Computed values

r²SCAN+U predicts that tetragonal lithium copper oxide (Li3CuO3) (P4_2/mnm, No. 136) has an E_f of -1.64 eV/atom. DFT-r2SCAN gives monoclinic Cu2ZnSiTeS3 (Cm, No. 8) an E_f of -0.53 eV/atom. r²SCAN+rVV10 predicts that monoclinic Na2Tl3Bi intermetallic (C2/m, No. 12) has an E_f of -0.21 eV/atom. DFT-r2SCAN gives monoclinic BaSrLuBiO6 (Pc, No. 7) an E_f of -2.66 eV/atom. DFT-r2SCAN gives rhombohedral MgTi4Co5 intermetallic (R-3m, No. 166) an E_f of -0.32 eV/atom. DFT-r2SCAN gives hexagonal Zr5SiSb3 (P6_3/mcm, No. 193) an E_f of -0.89 eV/atom. DFT-r2SCAN predicts that hexagonal scandium cobalt silicide (Sc2Co3Si) (P6_3/mmc, No. 194) has an E_f of -0.52 eV/atom. DFT-r2SCAN predicts that triclinic samarium manganese rhodium oxide (Sm2MnRhO6) (P-1, No. 2) has an E_f of -2.69 eV/atom.